Simulation summary

r2SCAN ΔSCF run on B4 ZnO, sulfur on the oxygen site adjacent to nitrogen on the oxygen site (S_{O}–N_{O}), charge -1, atom: S with 4 Zn at 2.22 to 2.27 Å, part of the defect (remark: such values missed their lab check, which had only other elements) finished: ΔE_B(S 2p) relative to S_O (q = 0) = -0.48 eV, initial-state component of the S 2p XPS chemical shift, referenced to sulfur substituting for oxygen in the 0 charge state = -0.45 eV, final-state component of the S 2p CLS (vs. S_O with q = 0) = -0.03 eV
r2SCAN ΔSCF run on alpha-quartz SiO2 in P3221, Mg on Si's site next to S on O's site, charge -2, atom: S with 1 Si at 2.00 Å and 1 Mg at 2.37 Å, part of the defect (remark: such values missed their lab check, which had only other elements) finished: ΔE_B(S 2p) relative to S_O (q = 0) = -3.28 eV, initial-state component of the S 2p XPS chemical shift, referenced to sulfur substituting for oxygen in the 0 charge state = -3.22 eV, final-state component of the S 2p CLS (vs. S_O with q = 0) = -0.06 eV
HSE06 ΔSCF on r2SCAN geometries run on diamond cubic Si in Fd-3m, Ge on Si's site next to S on Si's site, charge 0, atom: S with 3 Si at 2.36 to 2.39 Å and 1 Ge at 2.77 Å, part of the defect (remark: such values missed their lab check, which had only other elements; one k-point can split like atoms by about 0.3 eV; less sure, as charge may have moved towards the hole) finished: ΔE_B(S 2p) relative to S_Si (q = 0) = -0.08 eV
r2SCAN ΔSCF run on baddeleyite-type HfO2, sulfur on the oxygen site adjacent to fluorine on the oxygen site (S_{O}–F_{O}), charge +1, on the O site with 3 Hf at 2.04 to 2.14 Å, atom: S with 5 Hf at 2.38 to 3.20 Å, 1 F at 2.65 Å and 7 O at 2.72 to 3.02 Å, part of the defect (remark: such values missed their lab check, which had only other elements) finished: ΔE_B(S 2p) relative to S_O (q = 0) = 0.34 eV, initial-state component of the S 2p XPS chemical shift, referenced to sulfur substituting for oxygen in the 0 charge state = 0.34 eV, final-state component of the S 2p CLS (vs. S_O with q = 0) = 0.00 eV
PBEsol ΔSCF on r2SCAN geometries run on 2H-WS2, sulfur vacancy adjacent to chlorine on the sulfur site (V_{S}–Cl_{S}), 2H polytype, at the measured lattice, charge +1, atom: S with 3 W at 2.39 to 2.41 Å, 3.1 Å from the defect (remark: such values missed their lab check, which had only other elements) finished: S 2p core-level binding energy shift from the defect-free crystal = 0.51 eV
r2SCAN ΔSCF run on 2H-MoS2 in P6_3/mmc, hexagonal, carbon on the sulfur site (C_{S}), 2H polytype, at the measured lattice, charge 0, atom: S with 3 Mo at 2.44 Å and 1 C at 2.54 Å, 2.5 Å from the defect (remark: such values missed their lab check, which had only other elements) finished: S 2p core-level binding energy shift from the defect-free crystal = -0.10 eV, initial-state term of ΔE_B(S 2p) (defective minus perfect crystal) = 0.07 eV, core-hole screening component of the sulfur 2p XPS chemical shift vs. the defect-free crystal = -0.17 eV
r2SCAN ΔSCF run on 4H-SiC, sulfur on the silicon site (S_{Si}), 4H polytype, charge +2, on the Si site with 4 C at 1.88 to 1.89 Å, atom: S with 4 C at 1.80 Å, part of the defect (remark: such values missed their lab check, which had only other elements) finished: ΔE_B(S 2p) relative to S_C (q = +2) = 3.14 eV, initial-state component of the S 2p XPS chemical shift, referenced to sulfur substituting for carbon in the +2 charge state = 3.34 eV, final-state component of the S 2p CLS (vs. S_C with q = +2) = -0.20 eV
PBEsol ΔSCF on r2SCAN geometries run on beta-Ga2O3, gallium self-interstitial adjacent to sulfur on the oxygen site (Ga_{i}–S_{O}), charge +1, on the Ga site with 6 O at 1.94 to 2.08 Å and the O site with 3 Ga at 1.84 to 1.94 Å, atom: S with 4 Ga at 2.25 to 2.31 Å and 3 O at 2.85 to 2.90 Å, part of the defect (remark: such values missed their lab check, which had only other elements) finished: ΔE_B(S 2p) relative to S_O (q = 0) = 0.69 eV